First-principles data

formula; space group; system; functional; remark; result
Zn3SeTe2; P3m1; -; Stillinger-Weber (force field); -; lowest Γ-point phonon frequency excluding acoustic modes (imaginary reported as negative) 54.87 cm-1
chalcopyrite ZnSiP2(110) slab; I-42d; 13.4 Å film; PBE; -; "average nearest-neighbor distance 2.272 Å; film thickness (nucleus to nucleus) 12.26 Å; shortest interatomic distance 2.152 Å"
W3TaS8; Pmm2; Bi_W defect (site 3 of 3), 1 in 6; rev-vdW-DF2; -; substitution energy E_sub 5.6 eV
AuAg; R-3m; (11-20) surface, 7.3 Å film; PBE; -; E_surf 0.9 J m-2
InHg2AgY4(11-20) slab; R-3m; 5.2 Å film; PBEsol; doubtful; mean density of states in a window of roughly ±0.2 eV centred on EF 1.268 states/eV per atom
Mo3WZrHf; R3m; W_Mo× defect, 24-atom cell; r2SCAN; -; mean density of states in a window of roughly ±0.4 eV centred on EF 0.493 states/eV per atom
SiGe; Pmma; -; SCAN; doubtful: it includes the strain energy of another functional's geometry; ΔEf 0.0 eV per atom
InLiS2; R3m; -; PBEsol; -; ΔEf -0.9 eV per atom
AlGaTi; I41md; V_Al× defect (next to 2 Al, 4 Ga and 6 Ti), 24-atom cell; PBEsol; doubtful: the average over energy may be far from the value at the Fermi level itself, and can even change the other way; mean density of states in a window of roughly ±0.4 eV centred on EF 0.482 states/eV per atom
AuNaF4; I4/mcm; -; LDA; -; computed E_gap 2.0 eV
C54 TiSi2; Fddd; (010) surface, 10.2 Å film; PBEsol; -; mean density of states in a window of roughly ±0.2 eV centred on EF 0.567 states/eV per atom
L12 PdAu3; Pm-3m; neutral C interstitial, 32-atom cell; PBE; -; largest displacement of a host atom 0.133 Å
Sn3PbSe3S; P4/mmm; -; vdW-DF2; -; ΔEf -0.6 eV per atom
GeSi5N8; Pm; V_Si× defect (site 2 of 5), 28-atom cell, from the pure elements; r2SCAN; doubtful: it includes the strain energy of another functional's geometry; defect formation enthalpy ΔHf 11.9 eV
KLiSnN2; P-4m2; -; WC; -; "single-crystal elastic constant C13 27.18 GPa; single-crystal elastic constant C33 85.53 GPa; single-crystal elastic constant C44 4.77 GPa; Hill-averaged Poisson ratio 0.339"
rhombohedral TiBaO3; R3m; V_Ba× defect, 35-atom cell, from the pure elements; PBE; -; defect formation enthalpy ΔHf 8.6 eV